Rh2Si-terminated MnP-type RhSi(101) / 7.7 Cl atoms per nm² / Rh2Si-terminated MnP-type RhSi(101) junction, listed from the bottom up, close-packed rows parallel, the two leads twinned by GGA-PBEsol (remark: the same calculation in r2SCAN missed its lab check; an idealized interface; the parted faces rebuild) -> work of separation at the weakest cut 0.59 J/m²
the bcc W(110) / 7 F atoms per nm² / fcc Cu(111) junction, listed from the bottom up, matched at 14:18 surface cells, strained by up to 1.3%, each crystal's close-packed rows turned from the last one's by 6° by GGA-PBEsol (remark: the same calculation in r2SCAN missed its lab check; an idealized interface; the parted faces rebuild; a lower structure may exist) -> work of separation at the weakest cut 1.92 J/m²
fcc Ag grain boundary (Σ11, asymmetric tilt, planes (441)/(-2-25), rotation axis [1-10]) by RPBE (remark: not checked against measurements; a lower structure may exist; the work of separation may be too high; may not be converged; may depend on the cell's size) -> work of separation 1.00 J/m²
(21-34) twin interface in Zr (hcp) by r²SCAN (remark: not checked against measurements; r2SCAN puts another bulk phase lower; may depend on the cell's size; the boundary is a wide layer) -> work of separation 3.10 J/m²